Computed values

compound & symmetry & system & functional & result \\
\hline
Ga2SeTe2 & - & sheet, on the lattice of Sc2SeTe2 & GGA-PBEsol & WF 5.29 eV \\
cubic CdAu$_2$Ca & Fm$\bar{3}$m & - & AM05 & mean density of states in a window of roughly ±0.2 eV centred on E$_F$ 0.376 states/eV per atom; mean Fermi velocity ⟨v$_F$⟩ 9.460 10⁵ m/s \\
monoclinic SnSi$_2$Ge$_3$ & Cc & - & r2SCAN meta-GGA & volume per atom 23.5 Å³ per atom \\
InBNSb & P3m1 & +2.4% biaxial strain in the (0001) plane, other dimensions held & r2SCAN meta-GGA & theoretical E$_{gap}$ 0.00 eV \\